Simulation summary

Within GGA-PBEsol, cadmium metatitanate [Imma] (in the unit cell of ZnTiO3) is found to have an effective mass of electrons of 0.69 mₑ.
Within LAK, Sn2ScTaO6 [Fm-3m] (at 10 GPa) is found to have an effective mass of electrons of 0.28 mₑ.
MgIr2O4 [Fd-3m] (+2% biaxial strain in the (001) plane) was studied in GGA-PBEsol (remark: doubtful), where its effective mass of electrons equals 0.52 mₑ.
WMoS3Se [P3m1] (-1% biaxial strain in the (0001) plane) was studied in rev-vdW-DF2, where its effective mass of electrons equals 0.52 mₑ.
InSbSe3 [R3m] (-0.75% biaxial strain in the (0001) plane) was studied in mBJ, where its effective mass of electrons equals 0.21 mₑ.
Within GGA-PBE, an atomically thin sheet of Pb3Ge5S3Se5 (in the unit cell of Sn3Ge5S3Se5) is found to have an effective mass of electrons of 0.59 mₑ.
Within LDA, ordered PbSe0.125Te0.875 [C2/m] (uniaxially strained by +0.8% along [010]) is found to have an effective mass of electrons of 0.12 mₑ.
HfTiO4 [P21/m] was studied in GGA-PBEsol, where its effective mass of electrons equals 1.73 mₑ.
Within GGA-PBE, BaSrZr2O6 [Fm-3m] is found to have an effective mass of electrons of 0.47 mₑ.
Within GGA-PBEsol, ScGaInAlO6 [Cm] is found to have an effective mass of electrons of 0.33 mₑ.
Within GGA-PBEsol, Sn2ZrTiO6 [P4mm] is found to have an effective mass of electrons of 0.32 mₑ.
Within GGA-PBEsol, Na3PS2Se2 [P21] is found to have an effective mass of electrons of 0.55 mₑ.
Ga2AlAs3 [P-4m2] (+1.5% (110) biaxial strain) was studied in PBE+D3(BJ), where its effective mass of electrons equals 0.05 mₑ.
Within GGA-PBEsol, β-chromic phosphate [Cmcm] (+1.5% (001) biaxial strain) (remark: not the ground state) is found to have an effective mass of electrons of 1.15 mₑ.
ordered Ga0.75Al0.25P [Cm] (+1.5% (001) biaxial strain) was studied in GGA-PBE, where its effective mass of electrons equals 0.18 mₑ.
Within r2SCAN+D3(BJ), KCu3O2 [R-3m] (at 2.5 GPa) is found to have an effective mass of electrons of 1.20 mₑ.